Calculated properties

Na2S5 [C2/m] by DFT-r2SCAN (remark: doubtful: two programs disagree under PBEsol) -> CBM effective mass 0.83 m0
Al2GeO [#122] by DFT-r2SCAN -> formation energy -1.0 eV per atom
VFe2Rh [#139] by PBEsol+DMFT -> max. long-lived d moment (PM state) 0.831 Bohr magnetons, maximum short-time (τ = 0) d-shell moment 2.017 Bohr magnetons, quasiparticle mass enhancement 1.938
Ti3S3Se2Te [#146], at 0.5 GPa by vdW-DF-C09 -> computed VBM–CBM gap 0.0 eV
MgPt3Se8 [R-3m] by HSE06+D3(BJ) -> computed VBM–CBM gap 0.0 eV
CsRhF6 [#148] by r²SCAN+SOC -> largest on-site spin moment 1.258 Bohr magnetons, largest orbital moment magnitude on any atom 0.005 Bohr magnetons
CaCd5As4 [#164], on the lattice of CaMg5As4 by DFT-PBEsol -> computed VBM–CBM gap 0.0 eV
Cs3LaY2S6 [#8], on the lattice of Cs3LaSc2S6 by DFT-r2SCAN -> low-frequency dielectric constant 11